{"formula": "SnSr2S4", "sg": "Ama2", "xc": "r2SCAN+rVV10", "Sr rms displacement from equilibrium along a, ⟨u_a²⟩^(1/2), at 298 K [angstrom]": 0.147, "root-mean-square displacement of strontium atoms along b at 298 K [angstrom]": 0.126, "root-mean-square displacement of strontium along the c axis at 298 K [angstrom]": 0.125, "Sn rms displacement from equilibrium along a, ⟨u_a²⟩^(1/2), at 298 K [angstrom]": 0.099, "root-mean-square displacement of tin atoms along b at 298 K [angstrom]": 0.106, "root-mean-square displacement of tin along the c axis at 298 K [angstrom]": 0.094}